At the HSE06 hybrid DFT level, NaTl2BiF6 (space group Fm-3m, No. 225) shows a computed direct gap E_g^dir of 4.99 eV.
According to r²SCANh, Li3O(N3) (space group R3m, No. 160) has a net spin moment of 0.00 μ_B/atom.
At the r²SCAN+rVV10 level, PbGeS3 (space group P21/c, No. 14) shows a mean atomic volume of 24.9 Å^3/atom.
According to HSE06 hybrid DFT, ScCrN2 (space group C2/c, No. 15) has a computed band gap E_g of 2.43 eV.
According to r²SCAN+rVV10, gamma-CHBr3 has a mean atomic volume of 23.1 Å^3/atom.
At the HSE06 hybrid DFT level, TlLuMgS3 (space group P21/m, No. 11) shows a computed direct gap E_g^dir of 2.10 eV.
At the rev-vdW-DF2 level, NdBiO2Br2 (space group P4mm, No. 99) shows a mean atomic volume of 20.6 Å^3/atom.
At the DD-r²SCANH with spin-orbit coupling level, MgSn2O5 (space group Cm, No. 8) shows a computed band gap E_g of 5.11 eV.
At the the learned potential PET-MAD, at its own relaxed structure and not DFT's level, S2Cl6O (space group P1, No. 1) shows a MLIP-relaxed volume of 29.43 Å^3/atom, a MLIP formation energy (MLIP-relaxed structures) of -0.413 eV/atom and a ΔE_MLIP vs. competing phases (all phases MLIP-relaxed) of 22 meV/atom.
At the r²SCAN+rVV10 level, Li13N3S2 (space group Amm2, No. 38) shows an E_form of -0.76 eV/atom.
At the r2SCAN meta-GGA level, CsK2As7 (space group R3, No. 146) shows an ε_elec from r2SCAN of 4.48.
At the r²SCAN+rVV10 level, As4TeSe2 (space group Cm, No. 8) shows a crystal density of 5.53 g/cm3, an atomisation energy per atom of 2.90 eV/atom and a N(E_F) of 0.025 per eV per atom.